1. clean Mo(110), surface Mo atom (bonded to 10 Mo, and to Si of the adsorbate; level with the adsorbate-free surface's top heavy atom) beside intact adsorbed SiCl2, θ = 0.89 nm⁻²: RPBE ΔSCF on r²SCAN+rVV10 geometries (remark: its lab check passed, but had no case like this; at best metastable, as a reacted form is lower) core-level Mo 3d5/2 binding energy (from the Fermi level, calibrated to one measured line) 227.61 eV, core-level Mo 3d5/2 binding-energy shift (relative to the substrate's own line) -0.28 eV